rev-vdW-DF2 gives Ti(CH3NCH2) adsorbed on C54-TiSi2(111) with Si termination a minimum bond length from adsorbed-species titanium to surface silicon of 2.51 Å, a shortest Ti_ads–Ti_surf distance of 2.67 Å, a minimum bond length from adsorbed-species carbon to surface silicon of 2.13 Å, an intra-adsorbate Ti–C bond length of 2.35 Å, a maximum C-H bond length within the adsorbate of 1.11 Å and an intra-adsorbate Ti–N bond length of 1.86 Å.
r2SCAN+rVV10 gives the reaction SiH2Cl* → SiH2* + Cl* (decomposition of an adsorbed fragment; the group's Cl moves to a surface Si atom that is three or more bonds from its site, and its Si atom bonds to a surface Si atom that is two bonds from its site) at the two atoms of one dimer (Si-SiH2Cl and Si-Cl) on otherwise clean Si(001)-2×1, with one Ge atom just under the site (2.36 nm² cell) a d(Cl–Si) at the TS (bond formed) of 2.31 Å, a d(Si–Si) at the TS (bond formed) of 3.09 Å, a TS bond length of the Si–Cl bond that is cleaved of 2.48 Å and a lower bound on the magnitude of the imaginary frequency at the transition state of 171 1/cm.
rev-vdW-DF2 predicts that atomic Zn adsorbate/Mo(110) system (remark: this method missed its lab check) has an adsorption energy E_ads (negative = bound) of -1.49 eV and a formation energy referenced to solid Zn of -0.39 eV.
transition-state theory on optB88-vdW//r2SCAN+rVV10 predicts that the reaction [C2H2N3]H* + Ru(EtCp)2 → [C2H2N3]Ru(EtCp)* + EtCpH (Ru(EtCp)2 = bis(ethylcyclopentadienyl)ruthenium) at a full inhibitor layer of 1,2,4-triazole (bound by triazole → C2H3N3*; 3.8 per nm²) on clean Ru(0001) surface (1.57 nm² cell, gas at 10 Pa) (remark: not checked against measurements; the product can fall back, so it assumes a further step that takes 1 s; with estimated vibrations) has a lg(r_net / s⁻¹) per site, competing pathways excluded, T = 150 °C of -25.7, a lg(r_net / s⁻¹) per site, competing pathways excluded, T = 250 °C of -23.4 and a lg(r_net / s⁻¹) per site, competing pathways excluded, T = 350 °C of -19.7.
HSE06 on r2SCAN geometries predicts that a Ga atom (bonded to 4 O; 3.49 Å from the defect) at an O vacancy holding one H (charge +1; as H on metal; the missing O was bonded to 2 Ga and 2 Zn; nearest metals Ga at 1.8 Å, Ga at 2.3 Å, Zn at 2.3 Å, Zn at 2.5 Å and Zn at 3.2 Å) in a-In–Ga–Zn–O with cation ratio In:Ga:Zn = 1:3:6 (remark: such values missed their lab check; a learned potential made the glass) has a ⁷¹Ga quadrupole coupling C_Q (eQV_zz/h) of -17.2 MHz.
r2SCAN+rVV10 gives one He atom on free-standing monolayer 1H-WS2 with two S vacancies, one in each face and as close as they can be (at the transition state for passing through) (remark: bonds of the sheet break open; within the noise) a real wavenumber along the path with the sheet held still of 61 cm-1.
PBEsol gives the band of the O-H stretch of OH bonded to Si (3 modes per cell) at the reacting site before the step O-H* + SiPh(OMe)3 → O-SiPh(OMe)2* + MeOH on α-cristobalite SiO2(101) with a single-silanol density of 4.9 nm⁻² (1.6 nm² cell) an average bond length for the stretching mode of 0.979 Å.
scalar-relativistic r2SCAN predicts that the rubidium–rhodium neutral-atom pair in isolation (lowest electronic state found) has an energy of the HOMO with the atoms 2.2 Å apart of -2.53 eV.
HSE06 gives Hf on Al's site in alpha-Al2O3 [R-3c] (charge 0, spin 1/2, about C3 symmetry, nucleus: O with 4 Al at 1.86 to 1.98 Å, 3.3 Å from the atom with the most spin, mean of 3 alike) an integrated p spin density inside the atomic PAW sphere of 0.007 electrons.
ωB97M-V without VV10//ωB97X-D3(BJ) predicts that gaseous Hf(NMe2)4 (name: tetrakis(dimethylamido)hafnium (TDMAH)) has a dipole moment of 0.00 D.
r2SCAN+rVV10//rev-vdW-DF2 predicts that Al adlayer on the W(110) surface (1.14 nm² cell) (remark: not checked against measurements; lies above a mixture of thinner and denser layers in rev-vdW-DF2) has a ΔEf per adsorbate at 3.5 nm^-2 vs. Al(s), mean of -0.95 eV, a ΔEf per adsorbate at 5.3 nm^-2 vs. Al(s), mean of -0.98 eV and a ΔEf per adsorbate at 7.0 nm^-2 vs. Al(s), mean of -1.00 eV.
HSE06 ΔSCF gives an O atom (bonded to 2 Si at 1.64 to 1.66 Å and 1 In at 2.43 Å; 5.4 Å from the defect's centre; 3.0 Å into the amorphous SiO2 from the interface) at an O vacancy (charge 0; 1.3 Å into the amorphous InGaZnO4 from the interface) in a stack of amorphous SiO2 on amorphous InGaZnO4 (remark: atoms' shifts narrowly missed their lab check; one small model of the interface; includes a wider rearrangement of the stack) a change in the same atom's O 1s binding energy on introducing the defect of 0.92 eV.